DFT results

SnHfSi$_{2}$O$_{7}$ in C2, vacant Sn site, in the growth limit that most favours this defect / r2SCAN with HSE06 band edges (remark: further charges may be stable) / formation energy for E$_{F}$ in the middle of the band gap -0.36 eV